Calculated properties

1. unsupported 8-cation-layer Hf0.5Zr0.5O2 (011) slab cleaved from the monoclinic P21/c phase, hafnium and zirconium occupying alternate planes, 3 HCl added to each face of the 38 Å² cell: r2SCAN+rVV10 (remark: not checked against measurements; some molecules are loosely bound and turn easily; sensitive to the arrangement of H) vertical distance from cation layer 7 to cation layer 8, counted from the face where the vacuum level is higher 1.628 Å